Simulation summary

HSE06 ΔSCF predicts that a Si atom (bonded to 3 Si at 2.35 to 2.39 Å; 0.0 Å from the defect's centre; 0.9 Å into the Si from the interface) at a Si dangling bond (backed by three Si, a centre of the Pb family) (charge -1; 0.9 Å into the Si from the interface) in a stack of SiO2 on Si(001) (model 2) (remark: atoms' shifts narrowly missed their lab check; one small model of the interface; the frozen core made Si's shifts 12% too large in test molecules) has a core-level Si 2p binding-energy shift (relative to the same atom without the defect) of -1.62 eV.
PBEsol ΔSCF on HSE06 geometries predicts that a Si atom (bonded to 3 O at 1.66 to 1.76 Å and 2 C at 2.02 to 2.12 Å; bonded to the added C; 1.2 Å into the amorphous SiO2 from the interface at the C face (000-1) of 4H-SiC) at interstitial C (charge 0; 0.4 Å into the amorphous SiO2 from the interface at the C face (000-1) of 4H-SiC) in a stack of SiO2 on the polar planes of SiC (4H polytype, model 3) (remark: atoms' shifts narrowly missed their lab check; one small model of the interface; a lower structure may be missing; the frozen core made Si's shifts 12% too large in test molecules; not converged with the cell's size) has a core-level Si 2p binding-energy shift (relative to the same atom without the defect) of -0.24 eV and an initial-state part of the Si 2p shift (relative to the same atom without the defect) of 0.06 eV.